First-principles data

## lithium magnesium zinc chloride Li2MgZnCl6 [#146]
r2SCAN results
formation energy per atom: -1.85 eV/atom

## C10H11ClN2OS [P-1]
r2SCAN+rVV10 results
formation energy per atom: -0.16 eV/atom

## strontium indium germanide Sr3In4Ge4 [#71]
r2SCAN results
formation energy per atom: -0.41 eV/atom

## Ba3P2O8 [#14]
r2SCAN results
formation energy per atom: -3.03 eV/atom
lab value: Ba3P2O8 (R-3m): formation enthalpy = -998 kcal/mol, or -3.329 eV/atom (298 K)

## YCsTe3O8 [#148]
r2SCAN results
formation energy per atom: -1.82 eV/atom

## erbium gold fluoride Er2Au5F21 [#2]
r2SCAN results
formation energy per atom: -2.14 eV/atom

## lanthanum iridium indium silicide La2Ir4InSi3 [#115]
r2SCAN results
formation energy per atom: -0.94 eV/atom

## lanthanum ruthenium gallium carbide La2Ru2Ga2C [#12]
r2SCAN results
formation energy per atom: -0.60 eV/atom